DFT results

Q: What does DFT-HSE06 give for Ga on C's site in 3C-SiC (space group F-43m) (charge +2, 3 unpaired electrons) (remark: its small supercell probably lowers the symmetry; from a small supercell, whose images affect the defect strongly)?
A: The Ga-Si bond length (4 nearest Si atoms) is 2.25 Å and the Ga–Si bond-stretching force constant (4 nearest Si neighbours) is 11.4 eV/Å².